Crystal; Symmetry; Functional; Formation energy per atom [eV atom⁻¹]
Pd2Ir2S5; Pc, no. 7; r²SCAN+rVV10; -0.39
Zn3Be2O5; Pna21; DFT-r2SCAN; -2.13